Simulation summary

Q: What does r2SCAN give for a Ga atom (bonded to 5 O; 3.78 Å from the defect) at interstitial H (charge -1; as a hydroxyl; nearest metals Zn at 2.3 Å, Ga at 2.5 Å, Ga at 3.1 Å, Zn at 3.4 Å and Ga at 3.4 Å) in amorphous gallium zinc oxide with an atomic Ga:Zn ratio of 2:1 (remark: such values missed their lab check; a learned potential made the glass; metals trap two of the electrons)?
A: The C_Q(⁷¹Ga) is -10.7 MHz and the EFG asymmetry parameter η is 0.28.

Q: What does ωB97M-V/C-PCM//B3LYP-D4 give for Zr-O cleavage by aqueous HO$_{2}$⁻ (O-O bond preserved) in a Zr(OH)$_{3}$-OZr(OH)$_{3}$ cluster representing ZrO$_{2}$ (3 added explicit waters, c(etchant) = 1 mol/L, via initial addition of the new group to the metal) (remark: this method missed its lab check; the change with temperature is unreliable; the metal has fewer neighbors than in many solids, so may react far more easily than its film; the metal may hold too few waters; ωB97M-V's barriers on metals are below measured ones; forms with a further bridge, which can be much lower, were left out)?
A: The log10 k (Eyring, per bond, k in s⁻¹, 80 °C, 1 M etchant) is 6.3.